{"compound": "lone Ge ad-atom on Ta(100)", "method": "r2SCAN+rVV10", "distance to the nearest Ta atom (at its lowest site) [Å]": 2.66, "height above the clean surface's outermost atom (at its lowest site) [Å]": 1.35, "Bader charge (at its lowest site) [e]": -1.14, "magnitude of its Hirshfeld spin moment (at its lowest site) [μB]": 0.00}